[r2SCAN] neodymium tantalum oxide Nd₃TaO₇ (space group C222₁), (011) surface plane, terminated by O over O, O and 2 O, from the bulk band edges (remark: 4f levels left out): IP = 6.21 eV